Simulation summary

Task: estimate the LAK ΔSCF on r²SCAN geometries result for the metal atom (of those within 4 Å) whose 1s level changes most at an O vacancy (charge +2) in amorphous InZnO_x (In/Zn = 1/1) (remark: not checked against measurements; a learned potential made the glass; some sites include a lasting rearrangement of the glass).
Answer: Zn 2p XPS BE shift variability between sites where the probed atom is Zn (1 SD, n = 17) 0.33 eV